{"formula": "Zn2SiO4 (amorphous)", "case": "reaction Si-O + H2O → Si-OH + H-O of one molecule with one Si-O bond, for cleavage of one typical Si–O bond of length 1.65 Å, Si center bound to 4 O, departing O bound to 1 Si and 2 Zn, angles at O of 117° and 134° to the bond", "xc": "rev-vdW-DF2 on r²SCAN+rVV10 geometries", "remark": "not checked against measurements; a learned potential made the glass; other bonds change too; the search is unsure in glasses with a metal", "ΔE(free molecule + empty glass → pre-reaction complex) [eV]": -0.37}
{"formula": "hybrid organosilica glass (SiCOH) with CH2 substituted for one in four bridging oxygens (simulation cell Si32C16O48H32)", "case": "reaction Si-O + HCl → Si-Cl + H-O of one molecule with one Si-O bond, attack at the Si of one SiO3C1 unit, 1.63 Å bond taken as typical, leaving O shared by 2 Si with a bridging angle of 140°", "xc": "r²SCAN+rVV10", "remark": "not checked against measurements; the glass is a bond-switching model", "ΔE(free molecule + empty glass → pre-reaction complex) [eV]": -0.35}
{"formula": "P-doped silica glass (PSG, atomic P/Si = 1/8, Si32P4O74 supercell)", "case": "reaction P=O + NH3 → P(NH2)-OH of one molecule with one P=O bond, at one 1.45 Å bond picked for a low transition state and for a low product, with the attacked P bonded to 4 O, and the double bond's O to 1 P", "xc": "PBE0-D3(BJ) on r²SCAN+rVV10 geometries", "remark": "not checked against measurements; the glass is a bond-switching model; other bonds change too", "ΔE(free molecule + empty glass → pre-reaction complex) [eV]": -0.73}
{"formula": "organosilicate glass (SiCOH) with one methyl group to three Si (modelled as Si30C10O55H30)", "case": "reaction Si-O + NH3 → Si-NH2 + H-O of one molecule with one Si-O bond, at one 1.62 Å bond picked for a low transition state, with the attacked Si bonded to 4 O, and the leaving O to 2 Si at an angle of 122° to the bond", "xc": "PBE0-D3(BJ) on r²SCAN+rVV10 geometries", "remark": "not checked against measurements; the glass is a bond-switching model; the starting state may be no true minimum", "ΔE(free molecule + empty glass → pre-reaction complex) [eV]": -0.42}